DFT results

a bilayer of WSSe (S-W-Se from the bottom) on WSSe (Se-W-S from the bottom) midway between AbA BcB and AbA CaC stacking, under a vertical pressure of 1 GPa, sites lettered from the bottom, anions in capitals | r2SCAN+rVV10 (remark: not checked against measurements) | stacking energy (enthalpy) relative to AbA BcB: 21.07 meV per unit cell | interlayer separation measured between the facing planes of atoms: 3.081 Å